{"compound": "rhombohedral LaZnAsO", "space_group": "R-3m", "system": "(10-14)-oriented surface, top layer ZnO, then LaAs", "method": "r²SCAN", "isotropic surface stress f (tensile positive) [N/m]": 0.4}